DFT results

Formula & Symmetry & Theory & Result \\
\hline
MgCdZnTeSe2 & C2 & HSE & aggregate compressional wave velocity V$_P$ 3.906 km/s; v$_t$ (polycrystal) 1.964 km/s; Debye temperature derived from elastic moduli 215.7 K \\
Ca2MgNBi & P4/mmm & r²SCAN & lowest zone-center optical phonon frequency (negative if imaginary) 80.41 cm⁻¹ \\